DFT results

Ru3CdAl4 in Pmmm
functional: r2SCAN meta-GGA
E_form: -0.52 eV/atom

BaPtAl3 in I4mm
functional: GGA-PBEsol
E_form: -0.60 eV/atom

rubidium lanthanum bromide (Rb3LaBr6) in R-3
functional: GGA-PBEsol
E_form: -1.99 eV/atom

In-Ti-Rh compound In3TiRh4 in P4/mmm
functional: RPA@r²SCAN
E_form: -0.62 eV/atom

MgScCu2 in P4/mmm
functional: HSE06 hybrid DFT
remark: doubtful: it includes the strain energy of another functional's geometry
E_form: -0.18 eV/atom

Ba-Pt compound BaPt3 in R-3m
functional: HSE06 hybrid DFT
E_form: -0.74 eV/atom

SnGeSe4 in P-42c
functional: PET-OMat-S (machine-learned potential)
E_form: -0.27 eV/atom

zirconium tantalum aluminum carbide (ZrTaAlC) in P-3m1
functional: HSE06 hybrid DFT
remark: doubtful: it includes the strain energy of another functional's geometry
E_form: -0.71 eV/atom

HfW2Si2C5 in R3m
functional: r2SCAN meta-GGA
E_form: 0.17 eV/atom

lead tin sulfide (PbSnS2) in Pmc21
functional: HSE06 hybrid DFT
remark: doubtful: it includes the strain energy of another functional's geometry
E_form: -0.49 eV/atom

strontium indium tin oxide (SrIn2SnO6) in R3
functional: RPA@r²SCAN
E_form: -2.14 eV/atom

Sc2Tl2SSe3 in P3m1
functional: GGA-PBEsol
E_form: -1.29 eV/atom

InSiCN in P3m1
functional: PET-OMAD-S (machine-learned potential)
E_form: -0.10 eV/atom

Mo-Cu-Al compound MoCu2Al in P4mm
functional: HSE06 hybrid DFT
remark: doubtful: it includes the strain energy of another functional's geometry
E_form: -0.01 eV/atom

Sr2GeSe4 in P21/m
functional: r²SCAN+D3(BJ)
remark: doubtful: it includes the strain energy of another functional's geometry
E_form: -1.51 eV/atom

Mo-Ir compound Mo2Ir in I4/mmm
functional: MACE-MPA-0 (machine-learned potential)
E_form: -0.10 eV/atom

In4Al2PSb5 in P3m1
functional: r²SCAN+rVV10
E_form: -0.21 eV/atom

strontium calcium ruthenium oxide (Sr2CaRuO6) in I4/m
functional: GGA-PBEsol
E_form: -2.26 eV/atom

zirconium silver phosphide (Zr6AgP2) in P-62m
functional: WC
remark: doubtful: it includes the strain energy of another functional's geometry
E_form: -0.69 eV/atom

Ta-Rh-Zn compound TaRh2Zn in I4/mmm
functional: PET-OMat-S (machine-learned potential)
E_form: -0.58 eV/atom

Sr2MgAu in Amm2
functional: GGA-PBEsol
E_form: -0.39 eV/atom

Ba2La4S7O in R3m
functional: PBEsol+D3
remark: doubtful: it includes the strain energy of another functional's geometry
E_form: -2.32 eV/atom

Ag2ZnSiS3Se in Cm
functional: GGA-PBEsol
E_form: -0.45 eV/atom

titanium vanadium carbide (TiV2C2) in R-3m
functional: AM05
E_form: -0.67 eV/atom

Ti-Ir-Ga compound Ti3IrGa5 in P-62m
functional: r²SCAN+SOC
E_form: -0.55 eV/atom

gallium aluminum antimonide (Ga5Al3Sb8) in Amm2
functional: DFT-LDA
remark: doubtful: it includes the strain energy of another functional's geometry
E_form: -0.14 eV/atom

Mg2GaPN4 in Pmn21
functional: r2SCAN meta-GGA
E_form: -0.97 eV/atom

magnesium tin antimonide (MgSn2Sb2) in Cmc21
functional: r2SCAN meta-GGA
E_form: -0.02 eV/atom

AgSbSe in Pmn21
functional: r²SCAN+rVV10
remark: doubtful: it includes the strain energy of another functional's geometry
E_form: -0.06 eV/atom

V2MoSi in P42/mmc
functional: HSE06 hybrid DFT
remark: doubtful: it includes the strain energy of another functional's geometry
E_form: -0.54 eV/atom

lanthanum palladium oxide (La2Pd2O5) in P42/m
functional: GGA-PBEsol
E_form: -2.25 eV/atom

TiZrB4 in P6/mmm
functional: r2SCAN meta-GGA
E_form: -1.07 eV/atom